rev-vdW-DF2 predicts that Co(Me-amd) adsorbed on Co(0001) (Me-amd: N,N'-dimethylacetamidinate) has a shortest bond from adsorbate Co to surface Co of 2.19 Å, a d_min(N–Co), adsorbate N to surface Co of 1.99 Å, a maximum C-N bond length within the adsorbate of 1.48 Å, a d_C–C of the adsorbed species of 1.51 Å and an intra-adsorbate Co–N bond length of 1.98 Å.